First-principles data

At the a learned potential, harmonic, on a structure that the potential relaxed and DFT didn't level, Cs2NaIrI6 [P-3m1] (element: Cs) shows a MLIP-predicted lowest ω_opt(Γ) (< 0 if imaginary) of 31 1/cm, an ω_max(Γ) (MLIP, no LO-TO splitting) of 203 1/cm, a lowest vibrational wavenumber among modes that double the unit cell (machine-learned force field, negative when imaginary) of 10 1/cm, a largest imaginary phonon frequency from a machine-learning potential (given as negative, 0 if none) of 0 1/cm, a highest phonon frequency from a machine-learned interatomic potential of 212 1/cm and a mean phonon frequency ⟨ω⟩ (MLIP) of 89 1/cm.
At the a learned potential, harmonic, on a structure that the potential relaxed and DFT didn't level, monoclinic RbTe4 [#14] shows a MLIP-predicted lowest ω_opt(Γ) (< 0 if imaginary) of 12 1/cm, an ω_max(Γ) (MLIP, no LO-TO splitting) of 179 1/cm, a lowest vibrational wavenumber among modes that double the unit cell (machine-learned force field, negative when imaginary) of 10 1/cm, a largest imaginary phonon frequency from a machine-learning potential (given as negative, 0 if none) of 0 1/cm, a highest phonon frequency from a machine-learned interatomic potential of 180 1/cm and a mean phonon frequency ⟨ω⟩ (MLIP) of 81 1/cm.
According to PET-OMAD, harmonic, on a structure that the potential relaxed and DFT didn't, orthorhombic Cs2BaO2 [#72] (element: Ba) has a MLIP-predicted lowest ω_opt(Γ) (< 0 if imaginary) of -18 1/cm, an ω_max(Γ) (MLIP, no LO-TO splitting) of 363 1/cm, a lowest vibrational wavenumber among modes that double the unit cell (machine-learned force field, negative when imaginary) of -16 1/cm, a largest imaginary phonon frequency from a machine-learning potential (given as negative, 0 if none) of -18 1/cm and a highest phonon frequency from a machine-learned interatomic potential of 389 1/cm.
According to a learned potential, harmonic, on a structure that the potential relaxed and DFT didn't, KCu4Te5 [Immm] (element: K) has a MLIP-predicted lowest ω_opt(Γ) (< 0 if imaginary) of 26 1/cm, an ω_max(Γ) (MLIP, no LO-TO splitting) of 192 1/cm, a lowest vibrational wavenumber among modes that double the unit cell (machine-learned force field, negative when imaginary) of -8 1/cm, a largest imaginary phonon frequency from a machine-learning potential (given as negative, 0 if none) of -8 1/cm and a highest phonon frequency from a machine-learned interatomic potential of 194 1/cm.
At the a learned potential, harmonic, on a structure that the potential relaxed and DFT didn't level, KIn2AlF6 [R3] shows a MLIP-predicted lowest ω_opt(Γ) (< 0 if imaginary) of 61 1/cm, an ω_max(Γ) (MLIP, no LO-TO splitting) of 567 1/cm, a lowest vibrational wavenumber among modes that double the unit cell (machine-learned force field, negative when imaginary) of -20 1/cm, a largest imaginary phonon frequency from a machine-learning potential (given as negative, 0 if none) of -21 1/cm and a highest phonon frequency from a machine-learned interatomic potential of 638 1/cm.
At the a learned potential, harmonic, on a structure that the potential relaxed and DFT didn't level, tetragonal Mo2TcB2 [#127] shows a MLIP-predicted lowest ω_opt(Γ) (< 0 if imaginary) of 145 1/cm, an ω_max(Γ) (MLIP, no LO-TO splitting) of 596 1/cm, a lowest vibrational wavenumber among modes that double the unit cell (machine-learned force field, negative when imaginary) of -34 1/cm, a largest imaginary phonon frequency from a machine-learning potential (given as negative, 0 if none) of -34 1/cm and a highest phonon frequency from a machine-learned interatomic potential of 615 1/cm.
At the a learned potential, harmonic, on a structure that the potential relaxed and DFT didn't level, orthorhombic Cs3Li2AuI6 [#36] shows a MLIP-predicted lowest ω_opt(Γ) (< 0 if imaginary) of 18 1/cm, an ω_max(Γ) (MLIP, no LO-TO splitting) of 359 1/cm, a lowest vibrational wavenumber among modes that double the unit cell (machine-learned force field, negative when imaginary) of 14 1/cm, a largest imaginary phonon frequency from a machine-learning potential (given as negative, 0 if none) of 0 1/cm, a highest phonon frequency from a machine-learned interatomic potential of 362 1/cm and a mean phonon frequency ⟨ω⟩ (MLIP) of 98 1/cm.
At the a learned potential, harmonic, on a structure that the potential relaxed and DFT didn't level, hexagonal BaAu2Tl3 [#191] (element: Ba) shows a MLIP-predicted lowest ω_opt(Γ) (< 0 if imaginary) of -33 1/cm, an ω_max(Γ) (MLIP, no LO-TO splitting) of 139 1/cm, a lowest vibrational wavenumber among modes that double the unit cell (machine-learned force field, negative when imaginary) of -33 1/cm, a largest imaginary phonon frequency from a machine-learning potential (given as negative, 0 if none) of -33 1/cm and a highest phonon frequency from a machine-learned interatomic potential of 153 1/cm.
At the PET-MAD, harmonic (on a structure that the potential relaxed and DFT didn't) level, orthorhombic phosphorus nitride dichloride [#36] shows a MLIP-predicted lowest ω_opt(Γ) (< 0 if imaginary) of 15 1/cm, an ω_max(Γ) (MLIP, no LO-TO splitting) of 1260 1/cm, a lowest vibrational wavenumber among modes that double the unit cell (machine-learned force field, negative when imaginary) of -28 1/cm, a largest imaginary phonon frequency from a machine-learning potential (given as negative, 0 if none) of -28 1/cm and a highest phonon frequency from a machine-learned interatomic potential of 1312 1/cm.
According to a learned potential, harmonic, on a structure that the potential relaxed and DFT didn't, trigonal K3NaS2O8 [#164] has a MLIP-predicted lowest ω_opt(Γ) (< 0 if imaginary) of 53 1/cm, an ω_max(Γ) (MLIP, no LO-TO splitting) of 1235 1/cm, a lowest vibrational wavenumber among modes that double the unit cell (machine-learned force field, negative when imaginary) of -13 1/cm and a highest phonon frequency from a machine-learned interatomic potential of 1272 1/cm.
At the PET-MAD, harmonic, on a structure that the potential relaxed and DFT didn't level, tetragonal Na10BaP4O16 [#114] shows a MLIP-predicted lowest ω_opt(Γ) (< 0 if imaginary) of -24 1/cm, an ω_max(Γ) (MLIP, no LO-TO splitting) of 1075 1/cm, a lowest vibrational wavenumber among modes that double the unit cell (machine-learned force field, negative when imaginary) of -19 1/cm, a largest imaginary phonon frequency from a machine-learning potential (given as negative, 0 if none) of -24 1/cm and a highest phonon frequency from a machine-learned interatomic potential of 1096 1/cm.
At the PET-MAD, harmonic (on a structure that the potential relaxed and DFT didn't) level, cubic Rb2NaScF6 [#225] shows a MLIP-predicted lowest ω_opt(Γ) (< 0 if imaginary) of 50 1/cm, an ω_max(Γ) (MLIP, no LO-TO splitting) of 516 1/cm, a lowest vibrational wavenumber among modes that double the unit cell (machine-learned force field, negative when imaginary) of 53 1/cm, a largest imaginary phonon frequency from a machine-learning potential (given as negative, 0 if none) of 0 1/cm, a highest phonon frequency from a machine-learned interatomic potential of 554 1/cm and a mean phonon frequency ⟨ω⟩ (MLIP) of 212 1/cm.